First-principles data

Σ5 (210)[001] symmetric tilt grain boundary in rutile TiO2 by DFT-r2SCAN (remark: from thin grains and few k-points, so it can be tenths of an eV off; may depend on the cell's size; a lower structure may exist) => highest occupied level relative to the bulk valence band maximum -0.10 eV, lowest empty level relative to the bulk conduction band minimum 0.00 eV
Σ59 (7-13)[11-2] symmetric tilt grain boundary in diamond-cubic Si by DFT-r2SCAN (remark: from thin grains and few k-points, so it can be tenths of an eV off) => highest occupied level relative to the bulk valence band maximum -0.01 eV, lowest empty level relative to the bulk conduction band minimum 0.19 eV
Σ = 3 [1-10] (22-1)//(001) asymmetrical tilt boundary in NaCl-type MgO by DFT-r2SCAN (remark: from thin grains and few k-points, so it can be tenths of an eV off; the two grains' band edges are offset, which narrows the gap) => highest occupied level relative to the bulk valence band maximum -0.03 eV, lowest empty level relative to the bulk conduction band minimum -1.31 eV
the Σ9 (111)/(-1-15)[1-10] asymmetric tilt grain boundary in diamond-cubic C by DFT-r2SCAN (remark: from thin grains and few k-points, so it can be tenths of an eV off; the two grains' band edges are offset, which narrows the gap; the boundary was relaxed in a higher electronic state) => highest occupied level relative to the bulk valence band maximum -0.03 eV, lowest empty level relative to the bulk conduction band minimum -2.49 eV
(111) boundary between rutile SnO$_2$ grains tilted symmetrically about [1-10] by DFT-PBEsol (remark: from thin grains and few k-points, so it can be tenths of an eV off) => highest occupied level relative to the bulk valence band maximum -0.02 eV, lowest empty level relative to the bulk conduction band minimum -0.07 eV
(021) twin interface in monoclinic ZrO$_2$ by DFT-r2SCAN (remark: from thin grains and few k-points, so it can be tenths of an eV off; the two grains' band edges are offset, which narrows the gap; a lower structure may exist; may depend on the cell's size) => highest occupied level relative to the bulk valence band maximum -0.10 eV, lowest empty level relative to the bulk conduction band minimum 0.00 eV
symmetric Σ17 (410) tilt boundary about [001] in diamond-structured Ge by DFT-r2SCAN (remark: from thin grains and few k-points, so it can be tenths of an eV off) => highest occupied level relative to the bulk valence band maximum -0.28 eV, lowest empty level relative to the bulk conduction band minimum -0.08 eV
the (-312) twin boundary in β-Ga2O3 by DFT-PBEsol (remark: from thin grains and few k-points, so it can be tenths of an eV off; the two grains' band edges are offset, which narrows the gap; a lower structure may exist) => highest occupied level relative to the bulk valence band maximum -0.02 eV, lowest empty level relative to the bulk conduction band minimum -0.08 eV